compound	space group	functional	result
IrLa₂Ca	R3̄m, no. 166	PBEsol	Debye temperature from elastic constants 137.5 K
AgSc₂F₈	C2/m, no. 12	PBEsol	Debye temperature from elastic constants 394.6 K
V₂Nb₂CN₃	Pm, no. 6	PBEsol	Debye temperature from elastic constants 693.7 K
ZnLiH₃	R3̄c, no. 167	PBEsol	Debye temperature from elastic constants 406.0 K
ZrSrO₂Se	P4mm, no. 99	PBEsol	Debye temperature from elastic constants 339.1 K
WTiP₂	P3̄m1, no. 164	HSE06	Debye temperature from elastic constants 554.8 K
Pd₂NiPt₆Co₃	P1̄, no. 2	MACE-MPA-0 (machine-learned potential)	Debye temperature from elastic constants 323.4 K
Ni₅Nb	Cmmm, no. 65	r2SCAN	Debye temperature from elastic constants 468.3 K
MoNbSi₄	C2/m, no. 12	PBEsol	Debye temperature from elastic constants 695.5 K
GaAl₂In₃Sb₆	C2/m, no. 12	PBEsol	Debye temperature from elastic constants 202.7 K
MoRuGe	P-6m2	HSE06	Debye temperature from elastic constants 430.4 K
Ga2Al2P3Sb	C2	PET-OMAD-S (machine-learned potential)	Debye temperature from elastic constants 383.8 K
Sc3In2N5	Immm	PBEsol	Debye temperature from elastic constants 647.5 K; orientationally averaged effective hole mass (harmonic average) 0.439 m0
Al₂Ga₂AsSb₃	P3m1, no. 156	PBEsol	Debye temperature from elastic constants 274.6 K
TaCu₃Se₂Te₂	Cmm2, no. 35	r2SCAN	Debye temperature from elastic constants 212.0 K
Co3Pt6Ni2Pd	P-1	MACE-MPA-0 (machine-learned potential)	Debye temperature from elastic constants 332.9 K
Mg₃SSeTe	Imm2, no. 44	PBEsol	Debye temperature from elastic constants 234.0 K
Sn₂GeSi₂	R3̄m, no. 166	PBEsol	Debye temperature from elastic constants 284.6 K
Cr2Ta2C3	C2/m	HISS	Debye temperature from elastic constants 611.3 K
AgCu₂Mo	P4/mmm, no. 123	PBEsol	Debye temperature from elastic constants 340.5 K
SnSi₃O₈	Cmmm, no. 65	r2SCAN	Debye temperature from elastic constants 928.1 K
Ba₄PI₂Br₃	Cm, no. 8	PET-OMat-S (machine-learned potential)	Debye temperature from elastic constants 123.2 K
NbHfSi	Ima2, no. 46	PBEsol	Debye temperature from elastic constants 445.9 K
GaCr₂	I4/mmm, no. 139	PBEsol	Debye temperature from elastic constants 527.6 K
Al₂PbS₄	I422, no. 97	SG4	Debye temperature from elastic constants 290.4 K
AlZn₂PdPt₂Ti₃	Amm2, no. 38	PBEsol	Debye temperature from elastic constants 386.1 K
V₂TiCN₂	P3m1, no. 156	HSE06	Debye temperature from elastic constants 952.0 K
ilmenite-type PbCaO₃	-	HSE06	Debye temperature from elastic constants 372.3 K
AgBa₂	I4/mmm, no. 139	PBEsol	Debye temperature from elastic constants 135.4 K
IrRbS₂	R3̄m, no. 166	SOGGA	Debye temperature from elastic constants 307.3 K
InZr₄Sc	Cmmm, no. 65	r2SCAN	Debye temperature from elastic constants 280.5 K
Mo2RhPt	P4/mmm	PBEsol	Debye temperature from elastic constants 472.4 K